## SiH2(CH3)2 adsorbed on the Mo (110) facet
rev-vdW-DF2 results
remark: some starts fell apart, so it may be short-lived
nearest surface Mo distance from adsorbate Si: 2.59 Å
nearest surface Mo distance from adsorbate H: 1.81 Å
maximum C–Si bond distance in the adsorbate: 1.92 Å
r(Si–H) within the adsorbate: 1.75 Å

## cyclo[CH(SiCl)CHCHCHCH] adsorbed on Mo/Si-terminated tetragonal MoSi2(110)
rev-vdW-DF2 results
nearest surface Mo distance from adsorbate Si: 2.40 Å
shortest adsorbate-surface Si-Si bond length: 2.65 Å
nearest surface Mo distance from adsorbate C: 2.34 Å
nearest surface Si distance from adsorbate C: 1.95 Å
r(Cl–Si) within the adsorbate: 2.11 Å
r(Si–C) within the adsorbate: 1.93 Å

## SiFI2 adspecies on the Si termination of Mo3Si(110)
rev-vdW-DF2 results
nearest surface Mo distance from adsorbate Si: 2.46 Å
shortest adsorbate-surface Si-Si bond length: 2.92 Å
nearest surface Mo distance from adsorbate I: 2.97 Å
r(F–Si) within the adsorbate: 1.62 Å
maximum Si–I bond distance in the adsorbate: 2.68 Å

## SiH3F adspecies on the Si termination of Mo5Si3(110)
rev-vdW-DF2 results
nearest surface Mo distance from adsorbate Si: 2.52 Å
nearest surface Mo distance from adsorbate H: 1.77 Å
r(F–Si) within the adsorbate: 1.62 Å
maximum Si–H bond distance in the adsorbate: 1.73 Å

## SiH3(NMe2) adsorbed on bare β-Mo2N(001), molecular adsorbate, areal density 0.69 nm⁻²
r2SCAN+rVV10 results
remark: partly dissociated, with a bond stretched by over 18%; the surface is metastable, as it has a lower form; at best metastable, as a reacted form is lower in r2SCAN+rVV10
minimum Si-Mo distance between adsorbate Si and surface Mo: 2.48 Å
minimum N-Mo distance between adsorbate N and surface Mo: 2.42 Å
minimum H-Mo distance between adsorbate H and surface Mo: 1.82 Å
largest adsorption-induced change in Si-H bond length: 0.300 Å
largest adsorption-induced change in Si-N bond length: 0.117 Å
largest adsorption-induced change in C-N bond length: 0.022 Å